Computed values

Crystal  System  Method  Remark  Result
HfO$_{2}$ on SiO$_{2}$ (both amorphous)  Hf atom (bonded to 1 H at 2.03 Å and 6 O at 2.05 to 2.19 Å; bonded to the added H; 3.5 Å into the amorphous HfO2 from the interface) at interstitial H (charge -1; 5.2 Å into the amorphous HfO2 from the interface) in a stack  r2SCAN ΔSCF on HSE06 geometries  atoms' shifts narrowly missed their lab check; one small model of the interface; includes a wider rearrangement of the stack; the frozen core made Hf's shifts 21% too large in test molecules  change in the same atom's Hf 4f binding energy on introducing the defect -0.28 eV
a-HfO$_{2}$ on monolayer MoS$_{2}$  Hf atom (bonded to 6 O at 1.96 to 2.30 Å; 1.9 Å from the defect's centre; 2.2 Å into the amorphous HfO2 from the interface) at an O vacancy (charge +2; 1.1 Å into the amorphous HfO2 from the interface) in a stack  r2SCAN ΔSCF on HSE06+D3(BJ) geometries  atoms' shifts narrowly missed their lab check; one small model of the interface; the defect has rebonded away from its first site; the frozen core made Hf's shifts 21% too large in test molecules  change in the same atom's Hf 4f binding energy on introducing the defect 0.92 eV
Si(001)–HfSiO$_{4}$ interface  Hf atom (bonded to 5 O at 1.93 to 2.77 Å and 1 Si at 2.79 Å; 1.6 Å from the defect's centre; 1.7 Å into the amorphous HfSiO4 from the interface) at an O vacancy (charge 0; 0.4 Å into the amorphous HfSiO4 from the interface) in a stack  PBEsol ΔSCF on HSE06 geometries  atoms' shifts narrowly missed their lab check; one small model of the interface; the frozen core made Hf's shifts 21% too large in test molecules  Hf 4f chemical shift from the average binding energy in the bulk-like region of the amorphous HfSiO$_{4}$ in the absence of the defect -0.75 eV; initial-state contribution to the Hf 4f core-level shift relative to the mean line position inside defect-free amorphous HfSiO$_{4}$ -0.06 eV; Hf 4f CLS, screening part (ref. mean line inside defect-free a-HfSiO$_{4}$) -0.69 eV
monoclinic HfO$_{2}$  Ca$_{Hf}$-S$_{O}$ complex, charge -2, on the O site with 3 Hf at 2.04 to 2.14 Å, atom: Hf with 6 O at 2.06 to 2.22 Å and 1 S at 2.40 Å, 2.4 Å from the defect  r2SCAN ΔSCF  such values missed their lab check, which had only other elements; the frozen core may make Hf's shifts 10 to 20% too large  Hf 4f core-level shift (CLS) referenced to the ideal bulk crystal -0.68 eV; Hf 4f initial-state CLS vs. defect-free bulk -0.49 eV; screening contribution to the Hf 4f binding-energy shift with respect to the pristine crystal -0.19 eV